CuAgAu2In2Al2Te8 (C2, monoclinic) by LC-ωPBE -> energy relative to the composition-weighted average of CuAuInAlTe4 and AgAuInAlTe4 in their I-4 forms 3.212 meV atom⁻¹